Simulation summary

formula & space group & functional & remark & largest atomic magnetic moment [μ_B] & net magnetization [T] & energy by which FM order is favored over the best competing order [meV per magnetic atom] \\
\hline
LiBa4NiW2O12 & C2/m & r2SCAN+U & the magnetic order is undecided & 1.22 & 0.00 & -1 \\